First-principles data

| crystal | space group | system | theory | remark | substitution energy [eV] |
|---|---|---|---|---|---|
| TiTaC2 | I41/amd | O substituting for C, 1 in 16 | r2SCAN | - | -3.15 |
| tetragonal Ga₃Al₃P₄As₂ | No. 115 | In_{Ga} center (next to 4 As), 1 out of 12 | r2SCAN | - | 0.40 |
| Ag7Cu2 | P-3m1 | Pb substituting for Ag (site 2 of 4), 1 in 28 | optB86b-vdW | doubtful: it includes the strain energy of another functional's geometry | 0.61 |
| monoclinic SnPSe₃ | No. 14 | Bi_{Se} center (site 2 of 3), 1 out of 24 | optB88-vdW | doubtful: it includes the strain energy of another functional's geometry | 0.83 |
| Mg5Pd2Cu | Pbam | Al substituting for Mg (13-fold site), 1 in 20 | r2SCAN+rVV10 | - | -0.45 |
| V6Cr5Al | C2/m | Ti substituting for V (next to 1 Al, 7 Cr and 6 V), 1 in 12 | PBEsol | - | 0.26 |
| hexagonal La₅CuBi₃ | No. 193 | Ag_{Cu} center, 1 out of 4 | r2SCAN | - | -0.33 |
| Au5InSn6 | P-3m1 | Zn substituting for Sn (site 3 of 3), 1 in 18 | HSE06 | doubtful: it includes the strain energy of another functional's geometry | 0.20 |
| tetragonal VNi₅In | No. 123 | Zn_{Ni} center (10-fold site), 1 out of 20 | HSE06 | - | 0.55 |
| α-Pt₂Si | - | Li_{Pt} center, 1 out of 32 | r2SCAN+SOC | - | 0.59 |
| tetragonal CoIn₆ | No. 123 | Ga_{In} center (site 1 of 3), 1 out of 24 | LDA | doubtful: it includes the strain energy of another functional's geometry | 0.07 |
| orthorhombic TiNbWCo₉ | No. 38 | Ir_{Co} center (next to 8 Co, 2 Nb and 2 W), 1 out of 18 | MS1 | doubtful: it includes the strain energy of another functional's geometry | -0.42 |
| triclinic PtSi₄P₄ | No. 1 | Ge_{Si} center (site 4 of 4), 1 out of 16 | HSE06 | doubtful: the cell isn't fully relaxed | 0.39 |
| hexagonal La₂O₃ | No. 164 | Ti_{La} center, 1 out of 18 | r2SCAN+rVV10 | doubtful: the run may have ended in a false, metastable or unconverged electronic or spin state | 2.55 |
| monoclinic RbGeFBr₂ | No. 11 | Bi_{Ge} center, 1 out of 6 | MACE-MPA-0 (machine-learned potential) | - | 0.53 |
| orthorhombic ordered Ge₀.₆Si₀.₄ | No. 44 | Sn_{Si} center (site 2 of 4), 1 out of 20 | SOGGA | doubtful: it includes the strain energy of another functional's geometry | 0.26 |
| TaNb4Cu4Si4 | I4/m | Fe substituting for Cu, 1 in 8 | PBEsol | - | 0.31 |
| FeGe2 | I4/mcm | Sb substituting for Fe, 1 in 8 | PBEsol | - | 3.33 |
| tetragonal CaZrIr₄Si₄ | No. 123 | Pt_{Ir} center, 1 out of 12 | PBEsol | - | 0.07 |
| stannite-type Cu₂HgSiTe₄ | - | Ag_{Hg} center, 1 out of 5 | r2SCAN | doubtful | 0.05 |
| rhombohedral SrBi₂O₄ | No. 166 | Pb_{Bi} center, 1 out of 8 | PET-OMat-S+D3(BJ) (machine-learned potential) | - | 1.01 |
| tetragonal ordered Sn₀.₁Ge₀.₃Si₀.₆ | No. 119 | In_{Si} center (next to 2 Ge and 2 Si), 1 out of 30 | r2SCAN+rVV10 | doubtful | 0.70 |
| Y2S2Se | Immm | Cl substituting for S, 1 in 14 | r2SCAN | - | 0.52 |
| rhombohedral Bi₂Se₃ | - | Be_{Bi} center, 1 out of 14 | PET-OMAD-S+D3(BJ) (machine-learned potential) | - | 0.55 |
| cubic Cu₄InSb | No. 216 | Pb_{Sb} center, 1 out of 4 | r2SCAN | - | -0.05 |
| tetragonal BeHg₃Te₄ | No. 121 | Cd_{Hg} center (site 2 of 2), 1 out of 12 | r2SCAN | - | -0.73 |
| monoclinic Ti₃NiGe₂Si₂ | No. 6 | Ag_{Ni} center, 1 out of 4 | r2SCAN | - | 1.53 |
| tetragonal Nb₂MoNi | No. 123 | vanadium dopant on a Nb site, 1 out of 16 | r2SCAN+SOC | doubtful: it includes the strain energy of another functional's geometry | -0.20 |
| MgTiZn2 | P4/mmm | Hg substituting for Zn, 1 in 16 | GAM | doubtful: it includes the strain energy of another functional's geometry | 0.81 |
| wurtzite-derived Mg₂PN₃ | - | Se_{P} center, 1 out of 6 | PBEsol | - | 6.55 |
| Cs2UO4 | I4/mmm | V substituting for U, 1 in 5 | r2SCAN | - | 5.60 |
| rhombohedral Cd₄Zn₃SeTe₆ | No. 160 | P_{Te} center (site 3 of 6), 1 out of 18 | r2SCAN+rVV10 | doubtful: it includes the strain energy of another functional's geometry | 1.31 |